Simulation summary

## Hf2GeO6 [P-31c, trigonal]
DFT (r2SCAN) results
computed E_gap: 3.96 eV

## Sb2SiS5 [P21/c, monoclinic]
r²SCAN+rVV10 results
computed E_gap: 2.14 eV